First-principles data

| crystal | space group | case | measured | theory | remark | result |
|---|---|---|---|---|---|---|
| Ga2AlN3 | P3m1 | at 3 GPa | - | PET-OMat-S (machine-learned potential) | - | cell volume per atom 11.2 Å³ per atom |
| TiTaC2 | Fd-3m | - | - | RPBE | doubtful: it includes the strain energy of another functional's geometry | formation energy -0.83 eV/atom |
| Hg2Cd4Se3Te3 | P3m1 | on the lattice of Hg2Zn4Se3Te3 | - | HSE | - | theoretical band gap 0.25 eV |
| wurtzite magnesium oxide | - | +1.5% shear strain between [11-20] and [1-100] | - | MACE-MPA-0 (machine-learned potential) | - | total energy per atom referenced to zero strain 0.437 meV atom⁻¹; τ 0.771 GPa |
| rock-salt niobium carbide | - | -4.5% biaxial strain in the (111) plane, other dimensions held | - | GGA-PBE | - | near-Fermi-level density of states (DOS, window half-width ≈ 0.2 eV) 0.339 states/eV per atom; average v_F 8.482 10⁵ m/s; total energy per atom referenced to zero strain 113.6 meV atom⁻¹; average in-plane stress (tensile positive) -39.65 GPa |
| Ti4In2CN | P-3m1 | -1.5% uniaxial strain along [11-20] | - | DFT-LDA | - | near-Fermi-level density of states (DOS, window half-width ≈ 0.2 eV) 0.408 states/eV per atom |
| GeSb2SeTe3 | - | 2D slab, +1% uniaxial strain along a shortest lattice vector | - | HSE | doubtful: the step to a band edge, which was taken from another method's bands, may not hold here | theoretical band gap 0.52 eV |
| Sb2S3 | C2/m | - | Sb2S3 (orthorhombic, Pnma): band gap = 1.72 eV (298 K, direct) | LAK | - | theoretical band gap 1.31 eV |